DFT results

Task: estimate the r2SCAN meta-GGA result for the (110) Cu$_{2}$SiS$_{3}$ surface (Cmc2$_{1}$, no. 36) (terminated by CuSiS$_{2}$ over Cu$_{2}$S$_{2}$).
Answer: outer atoms move out from slab middle (Cu) -0.52 Å, outer atoms move out from slab middle (Si) -0.54 Å and outer atoms move out from slab middle (S) 0.13 Å

Q: What does r2SCAN+rVV10 give for NaCrP$_{2}$Se$_{6}$ (C2, no. 5)?
A: The exfoliation energy is 15.2 meV/Å², the exfoliation energy is 54 meV/atom, the layer ionisation energy is 6.04 eV, the layer electron affinity is 4.68 eV and the layer net moment is 3 μB per formula unit.

Task: estimate the r2SCAN meta-GGA result for the (010) Cu$_{3}$VTe$_{2}$Se$_{2}$ surface (Cmm2, no. 35) (terminated by a half layer of Cu over Se).
Answer: outer atoms move out from slab middle (Cu) -0.36 Å

Q: What does r2SCAN meta-GGA give for neutral V_Mn in YMn2SiN (Cmcm) (in the manganese-rich limit)?
A: The formation energy is 2.04 eV.

Task: estimate the r2SCAN with HSE06 band edges result for Mg$_\text{Sc}$ in Sm$_{2}$CoScO$_{6}$ (P2$_{1}$/c, no. 14) (defect formation energy minimized over growth conditions) (remark: further charges may be stable).
Answer: formation energy with Fermi level at valence band top (charge 0) 0.97 eV and formation energy with Fermi level at valence band top (charge -1) 1.62 eV

Task: estimate the r2SCAN with HSE06 band edges result for Cu on Sn's site in Cu6SnWSe8 (F-43m) (remark: further charges may be stable).
Answer: unpaired electrons (charge -1) 2

Q: What does r2SCAN meta-GGA give for the (10-10) surface of YAuGe (P63mc) (ending in AuGe over 2 Y)?
A: The work function is 4.52 eV.

Q: What does HSE06 hybrid DFT give for the (010) surface of LaP2 (Cc) (ending in La2P over 2 P, from the bulk band edges)?
A: The electron affinity is 2.46 eV.

Task: estimate the r2SCAN meta-GGA result for the (0001) Cu$_{5}$Si surface (P$\bar{6}$2m, no. 189) (terminated by Cu$_{2}$Si over 3 Cu).
Answer: work function 4.82 eV

Task: estimate the r2SCAN+rVV10 result for the (112) surface of Tm2(C2O4)3·6H2O (P-1) (ending in 2 O over H, from the bulk band edges) (remark: 4f levels left out).
Answer: ionization energy 7.06 eV

Q: What does r2SCAN with HSE06 band edges give for S vacancy in pyrite-type RuS2 (Pa-3) (in the growth that favours it most)?
A: The formation energy with Fermi level in mid gap is 2.57 eV.

Task: estimate the r2SCAN with HSE06 band edges result for Al on Ca's site in CaAl2O4 (P21/m) (in the growth that favours it most).
Answer: formation energy with Fermi level in mid gap 1.96 eV

Task: estimate the DD-RSH-CAM result for N$_\text{Ge}$ in β-Ge$_{3}$N$_{4}$ (P6$_{3}$/m, no. 176).
Answer: transition level above valence band (+1/0) 1.21 eV, transition level below conduction band (+1/0) 3.21 eV, transition level above valence band (0/-1) 2.52 eV, transition level below conduction band (0/-1) 1.91 eV, transition level above valence band (-1/-2) 3.01 eV and transition level below conduction band (-1/-2) 1.42 eV

Task: estimate the r2SCAN+rVV10 result for a self-trapped electron in rock-salt CaSe (Fm-3m) (remark: no self-trapped carrier was found).
Answer: trapping energy 0.00 eV

Task: estimate the r2SCAN with HSE06 band edges result for V$_\text{Mg}$ in MgSnO$_{3}$ (R3c, no. 161) (defect formation energy minimized over growth conditions).
Answer: formation energy with Fermi level in mid gap 4.01 eV

Task: estimate the r2SCAN meta-GGA result for the (111) V$_{3}$Co$_{20}$B$_{6}$ surface (Fm$\bar{3}$m, no. 225) (terminated by 3 Co over 3 Co and 3 B).
Answer: work function 4.62 eV